Within r²SCAN, the (010) surface of Bi7As9O24 [P1] is found to have a specific surface energy of 0.08 J m-2.
Within r²SCAN, the Cu₈WTi₇P₁₂(1 1 0) surface [Pm] is found to have a specific surface energy of 0.96 J m-2.
Within r2SCAN+rVV10, CsLi3Ba3Pt3 [P4/nmm] is found to have a calculated band gap of 0.00 eV.
Sc2SiAs [Cmcm] was studied in RPA on RPBE's orbitals, for r2SCAN+rVV10's lowest face, where its surface energy in the random phase approximation equals 0.97 J m-2.
V₃CrO₉ [P6₃/mmc] was studied in r²SCAN, where its volumetric mass density equals 2.32 g/cm3, its formation energy ΔEcp relative to the most competing phases equals 28 meV atom⁻¹ and its E_coh equals 5.79 eV atom⁻¹.
Within HSE06, Sn₅Pb₅Se₉S [P4/m] is found to have a calculated band gap of 0.00 eV.
Within HSE06, HfSb₆SiTe₁₂ [P3m1] is found to have a calculated band gap of 0.99 eV.
AlSbO4 [P-421m] was studied in r²SCAN, where its atomic volume equals 10.2 Å3/atom.
Pd₃Se₂ [R32] was studied in r²SCAN, where its volumetric mass density equals 8.38 g/cm3, its formation energy ΔEcp relative to the most competing phases equals 16 meV atom⁻¹, its E_coh equals 3.78 eV atom⁻¹ and its density of states at the Fermi energy equals 0.37 per eV per atom.
Within HSE06, GaVSiO5 [Pnma] is found to have a net spin moment of 0.00 Bohr magnetons per atom.
Within r²SCAN, the (118) surface of InGaN2 [P-4m2] is found to have a specific surface energy of 1.64 J m-2.
AsTeS2 [P1] was studied in DD-r2SCANH with spin-orbit coupling, where its calculated band gap equals 1.64 eV.